formula & symmetry & system & functional & remark & net spin moment [Bohr magnetons per atom] & experiment \\
\hline
cesium silver iron chloride double perovskite(110) slab & - & 7.1 Å thick film & PBEsol & not the ground state & 0.50 & - \\
Tl2MnCl2Br4(101) slab & I4/mmm & 17.1 Å thick film & r²SCAN & - & 0.33 & - \\
PtNi6Zn2(100) slab & C2/m & 11.3 Å thick film & r²SCAN & - & 0.41 & - \\
FeCoNi3(100) slab & I4mm & 7.4 Å thick film & HSE06 & doubtful: the cells may be in different spin or electronic states, so their differences needn't come from the stated change & 1.52 & - \\
TiCo3Al2 & P4/mmm & - & PBEsol & - & 0.07 & - \\
MnAu2Ag6 & C2/m & (001) surface, 12.1 Å film & LDA & - & 0.48 & - \\
TaCo2Al & Fm-3m & - & optPBE-vdW & - & 0.50 & saturation moment per atom 0.375 μB (L2_1) \\
XA-type Fe2CoSi(110) slab & - & 5.9 Å thick film & r²SCAN & - & 1.64 & - \\
Cs2MnF2Cl4(100) slab & I4/mmm & 10.3 Å thick film & r²SCAN & - & 0.33 & - \\
TbZn3 & Pnma & - & r²SCAN & - & 1.59 & - \\
Nb2Cu & - & (001) film, thickness of about 9 Å, with substitution of the outermost Nb by Cr & PBEsol+SOC & - & 0.59 & - \\
RuFeIr4(110) slab & Pmmm & 8.7 Å thick film & TASK & - & 0.47 & - \\
Ti2NiAl3 & - & (10-10) film, ca. 9 Å thick, in the ordered crystal's own setting, outermost Al sites occupied by Si & PBEsol & - & 0.18 & - \\
KRbCo4Se4 & Cmmm & - & AM05 & - & 0.35 & - \\
FePd3Au & C2/c & (001) surface, 9.0 Å film & PBEsol & - & 0.82 & - \\
Mn3FeB4 & Pm & - & HSE06 & - & 1.43 & - \\